Computed values

r²SCAN run on AlRh in Pm-3m, sulfur interstitial (S_i), most stable site, S next to 2 Al and 4 Rh finished: shortest S-Al interatomic distance = 2.09 angstrom, shortest S-Rh interatomic distance = 2.18 angstrom, shortest distance from S to any Al site of the undistorted host lattice = 1.57 angstrom